{"compound": "low-density amorphous structure of InGaZnO4 at 5.53 grams per cubic centimetre", "system": "In atom (neighbours O at 2.08, 2.12, 2.13, 2.15 and 2.25 Å; nearest metal Zn at 2.95 Å; 6.61 Å from the defect) at an O vacancy holding one H (charge 0; as H on metal; the missing O was bonded to 1 In, 1 Ga and 1 Zn; nearest metals Zn at 1.8 Å, In at 2.4 Å, Ga at 2.8 Å, In at 3.2 Å and Zn at 3.4 Å)", "method": "DFT-r2SCAN", "remark": "not checked against measurements; a learned potential made the glass; it may ionize in a larger cell; this method's Ga and In couplings were 30 to 70% too small in two measured radicals; the isotropic part lacks core polarization; this form is never the stable one in HSE06", "a_iso(¹¹⁵In) [MHz]": 65.0, "¹¹⁵In HFCC (smallest-magnitude principal component) [MHz]": 64.7, "principal hyperfine parameter Aii of ¹¹⁵In (second largest in magnitude) [MHz]": 64.9, "largest-magnitude principal value of the ¹¹⁵In hyperfine tensor [MHz]": 65.2}